YZr2Te3 (space group P63/mmc)
functional: r2SCAN+rVV10
formation enthalpy: -1.14 eV atom⁻¹

ZnScNb₂N₅ (space group P3m1)
functional: r2SCAN
formation enthalpy: -1.11 eV atom⁻¹

DyNiPtO4 (space group P1)
functional: r2SCAN+U
formation enthalpy: -1.97 eV atom⁻¹

Bi₂MoO₅ (space group Pc)
functional: r2SCAN+rVV10
formation enthalpy: -1.66 eV atom⁻¹